Pb3SnSSe3 (Cm), (010) slab, 8.5 Å film | hybrid DFT (HSE06) | surface energy σ 0.19 J/m2
FrLiPo (P4/nmm), (100) slab, 10.3 Å film | DFT (r2SCAN) | surface energy σ 0.24 J/m2
NiSn2 (Pnma), (100) slab, 10.1 Å film | DFT (PBEsol) | surface energy σ 0.96 J/m2
AgCuIn2Bi2 (F222), (110) surface, 7.2 Å film | PET-MAD-S 1.6 (machine-learned potential) | surface energy σ 0.42 J/m2
NbV4Fe5 (P4/mmm), (110) slab, 4.0 Å film | WC (remark: doubtful: it includes the strain energy of another functional's geometry) | surface energy σ 2.81 J/m2
Ti2Pd5 (C2/c), (001) slab, 3.5 Å film | hybrid DFT (HSE06) (remark: doubtful: it includes the strain energy of another functional's geometry) | surface energy σ 1.82 J/m2
SrHN (I4mm), (110) surface, 10.6 Å film | DFT (r2SCAN) | surface energy σ 0.27 J/m2
InAlAsSb (Pmn2_1), (110) slab, 15.0 Å film | DFT-LDA (remark: doubtful: it includes the strain energy of another functional's geometry) | surface energy σ 0.61 J/m2
Ba2SnBi2 (Immm), (001) slab, 10.2 Å film | mBEEF (remark: doubtful: it includes the strain energy of another functional's geometry) | surface energy σ 0.64 J/m2
LaCoPdSb2 (P4/nmm), (110) slab, 6.8 Å film | HSE12s (remark: doubtful: it includes the strain energy of another functional's geometry) | surface energy σ 1.06 J/m2
Mg2ZrRh (I4/mmm), (100) slab, 10.7 Å film | hybrid DFT (HSE06) (remark: doubtful: it includes the strain energy of another functional's geometry) | surface energy σ 1.30 J/m2
ScW (P4/nmm), (100) surface, 11.2 Å film | hybrid DFT (HSE06) (remark: doubtful: it includes the strain energy of another functional's geometry) | surface energy σ 2.35 J/m2
SrCuGaN (P4/nmm), (100) surface, 15.0 Å film | DFT (PBEsol) | surface energy σ 1.04 J/m2
Sn2Ge3S2Se3 (Cm), (010) slab, 7.9 Å film | DFT (PBEsol) | surface energy σ 0.28 J/m2
YScIrZn (F-43m), (110) slab, 7.1 Å film | DFT (r2SCAN) | surface energy σ 1.27 J/m2
MgSc2B6 (P6/mmm), (10-10) slab, 18.6 Å film | PET-OMat-S (machine-learned potential) | surface energy σ 2.81 J/m2